DFT results

Task: estimate the r²SCAN result for Co segregant at the N-terminated Cu(111)/TiN(111) coincidence interface (most favorable segregation site, 1 solute per 0.66 nm², supercell with 4:3 surface cells, rotation angle 30°, in-plane strains in TiN of -2.4% and -2.4%) (remark: an idealized interface, with no sites tried inside the TiN).
Answer: shortest Co-N distance from the solute 2.03 Å, shortest Co-Cu distance from the solute 2.52 Å, shortest Co-Ti distance from the solute 2.70 Å, Bader charge of the Co solute 0.54 e, Hirshfeld magnetic moment of the Co solute 1.77 μB and Voronoi volume of the Co solute 10.8 Å³

Task: estimate the r²SCAN result for Co at the coincidence interface of Ru(0001) with N-terminated WC-type TaN(0001) (most stable site, one solute atom per 1.01 nm², matched at 16:13 surface cells, rotated by 13.9°, TaN strained by 2.2% and 2.2%) (remark: an idealized interface, with no sites tried inside the TaN).
Answer: shortest Co-N distance from the solute 2.10 Å, shortest Co-Ru distance from the solute 2.66 Å, shortest Co-Ta distance from the solute 2.88 Å, Bader charge of the Co solute 0.55 e, Hirshfeld magnetic moment of the Co solute 2.00 μB and Voronoi volume of the Co solute 12.7 Å³

Task: estimate the r²SCAN result for Co at the Cu(111)/TaN(0001) coincidence interface with N-terminated WC-type TaN (most favorable segregation site, 1 solute per 0.66 nm², supercell with 4:3 surface cells, rotation angle 30°, in-plane strains in TaN of -0.6% and -0.6%) (remark: an idealized interface, with no sites tried inside the TaN).
Answer: shortest Co-N distance from the solute 2.00 Å, shortest Co-Cu distance from the solute 2.53 Å, Bader charge of the Co solute 0.59 e, Hirshfeld magnetic moment of the Co solute 1.85 μB and Voronoi volume of the Co solute 10.7 Å³